rev-vdW-DF2 gives Ga3AsTeSe2 (Cm) a density of 5.18 g/cm³ and an energy above competing phases of 17 meV/atom.

HSE predicts that SnGeTe3 (P-31m) has a theoretical band gap of 0.0 eV.

r²SCAN predicts that Co3Ge2Si (P1) has a bulk modulus of 196 GPa.

r²SCAN+rVV10, from the optical spectrum predicts that A15 Nb3Bi has a plasma energy of the free electrons of 2.23 eV.